Computed values

hexagonal GaN, pair made of a B atom occupying a Ga lattice site and a B atom occupying a Ga lattice site (BGa–BGa), charge +1, C1 symmetry, local vibrational mode: the highest of 13 found about its light atoms; r²SCAN (remark: further local modes may be missing); harmonic isotope shift for ¹¹B → ¹⁰B at both B atoms of the defect: 31.6 1/cm
2H-WSe2, pair made of a Cl atom occupying a Se lattice site and a N atom occupying a Se lattice site (ClSe–NSe), 2H polytype, at the measured lattice, charge 0, C3v symmetry, local vibrational mode: the highest of 3, 2-fold degenerate; r²SCAN; harmonic wavenumber shift Δν for ¹⁵N-for-¹⁴N substitution at the defect's nitrogen atom: -20.0 1/cm
β-SiC, N interstitial defect (N_i), 3C polytype, charge 0, C2v symmetry, local vibrational mode: the 4th highest of 4, in a phonon gap; r²SCAN (remark: its lab check passed, but had no case like this); harmonic wavenumber shift Δν for ¹⁵N-for-¹⁴N substitution at the defect's nitrogen atom: -3.2 1/cm
m-HfO2, pair made of a Ca atom occupying a Hf lattice site and a S atom occupying an O lattice site (CaHf–SO), charge +4, at a 3-fold site of O, C1 symmetry, local vibrational mode: the 2nd highest of 3; r²SCAN (remark: its lab check passed, but had no case like this; the structure may be metastable in r2SCAN); isotopic shift of the harmonic frequency on replacing the defect's ³²S with ³⁴S: -6.0 1/cm